Simulation summary

Task: estimate the r2SCAN on HSE06 geometries result for the Au_{Si}-Sn_{Si} associate in diamond cubic elemental silicon (charge 0, spin 1/2, about Cs symmetry, nucleus: Sn with 3 Si at 2.54 to 2.55 Å and 1 Au at 2.67 Å, part of the defect, 3.83 Å from the atom with the most spin).
Answer: local spin population from Voronoi analysis 0.005 electrons

Q: What does transition-state theory with Eckart tunneling on ωB97M-V//ωB97X-D3(BJ) give for the gas-phase formation of SiCl3SCH3 and H2 from SiHCl3 and CH3SH by protonolysis (remark: this method missed its lab check on rates)?
A: The log10 of the high-pressure-limit rate constant (cm³ molecule⁻¹ s⁻¹) at 100 °C is -39.8, the log10 of the high-pressure-limit rate constant (cm³ molecule⁻¹ s⁻¹) at 200 °C is -34.5, the log10 of the high-pressure-limit rate constant (cm³ molecule⁻¹ s⁻¹) at 300 °C is -31.0 and the log10 of the high-pressure-limit rate constant (cm³ molecule⁻¹ s⁻¹) at 400 °C is -28.5.